Simulation summary

monoclinic Ca1 K2 Mn2 Te4 (Cm) by HSE06 -> calculated minimum direct energy gap 2.841 eV, maximum site-projected spin moment 4.419 μ_B
orthorhombic Ge2 N2 O1 (Cmc21), +1.5% uniaxial strain parallel to [100] by r²SCAN -> calculated minimum direct energy gap 3.328 eV
triclinic C10H6Cl6N2O2 (P-1) by HSE06+D3(BJ) -> calculated minimum direct energy gap 3.750 eV
tetragonal Ga1 K1 S4 Si1 (I-4) by SCAN -> calculated minimum direct energy gap 3.611 eV
Si3H12AlN (R3m) by HSE06 -> calculated minimum direct energy gap 5.561 eV
monoclinic Hg1 Rb2 Se2 (C2/m) by evGW0@r2SCAN -> calculated minimum direct energy gap 3.463 eV
rhombohedral Ge1 In2 O6 Zn1 (R3) by LDA -> calculated minimum direct energy gap 1.609 eV
tetragonal Al1 F6 K3 (I4/m), using the Rb3AlF6 cell parameters by rSCAN -> calculated minimum direct energy gap 6.718 eV
monoclinic Al7 As7 In1 P1 (Cm), pressure: 6 GPa by r²SCAN -> calculated minimum direct energy gap 1.648 eV
rhombohedral Hf1 O6 Sn1 Zn2 (R3) by HSE06@PBE -> calculated minimum direct energy gap 4.570 eV
YScGaN3 (Imm2) by AM05 -> calculated minimum direct energy gap 1.528 eV
monoclinic Cl6 In1 Tl1 (C2) by M05 -> calculated minimum direct energy gap 4.959 eV